DFT results

P incorporated on the C sublattice complexed with a vacancy on the C sublattice (P$_{C}$–V$_{C}$) in 4H-carborundum (on a hexagonal C lattice site and a quasi-cubic C lattice site, respectively, total spin moment 0 μB in the +1 charge state and 1 μB in the 0 charge state) was studied in HSE06 + one-dimensional multiphonon theory (remark: one charge is never the lowest (negative U); from an extrapolated curve; other routes probably dominate; such values missed their lab check badly, and real capture can be far faster), where its σ$_{p}$(T = 150 K) for direct multiphonon capture of a hole at a defect of charge 0 equals 3.7e-24 cm², its σ$_{p}$(T = 450 K) for direct multiphonon capture of a hole at a defect of charge 0 equals 2.5e-22 cm², its hole capture coefficient C$_{p}$ at 300 K by direct multiphonon capture, initial charge state 0 equals 2.7e-16 cm³/s and its apparent activation energy E$_{σ}$ for hole capture at charge 0, from the cross-section near 300 K equals 0.12 eV.
Vanadium (V, which isn't a vacancy) on Ge's site in rutile GeO2 (P42/mnm) (net spin 0 μB at charge +1 and 1 μB at charge 0) was studied in HSE06 + one-dimensional multiphonon theory (remark: other routes probably dominate; such values missed their lab check badly, and real capture can be far faster), where its σ$_{p}$(T = 150 K) for direct multiphonon capture of a hole at a defect of charge 0 equals 5.2e-20 cm², its σ$_{p}$(T = 450 K) for direct multiphonon capture of a hole at a defect of charge 0 equals 2.5e-20 cm², its hole capture coefficient C$_{p}$ at 300 K by direct multiphonon capture, initial charge state 0 equals 3.5e-13 cm³/s and its apparent activation energy E$_{σ}$ for hole capture at charge 0, from the cross-section near 300 K equals -0.02 eV.
Within HSE06 + one-dimensional multiphonon theory, C on O's site in rutile SnO2 (P42/mnm) (net spin 0 μB at charge 0 and 1 μB at charge -1) (remark: one charge is never the lowest (negative U); a lower electronic state was found; other routes probably dominate; such values missed their lab check badly, and real capture can be far faster) is found to have a σ$_{p}$(T = 150 K) for direct multiphonon capture of a hole at a defect of charge -1 of 5.3e-19 cm², a σ$_{p}$(T = 450 K) for direct multiphonon capture of a hole at a defect of charge -1 of 5.9e-18 cm², a hole capture coefficient C$_{p}$ at 300 K by direct multiphonon capture, initial charge state -1 of 1.4e-11 cm³/s and an apparent activation energy E$_{σ}$ for hole capture at charge -1, from the cross-section near 300 K of 0.07 eV.